Computed values

formula; symmetry; case; method; remark; largest atomic spin magnetic moment [Bohr magnetons]; strain energy E_s [meV/atom]
Sr2RuFeO6; C2/m, monoclinic; -1% [100] uniaxial strain; r²SCAN; doubtful: two programs disagree under PBEsol; 3.984; 0.935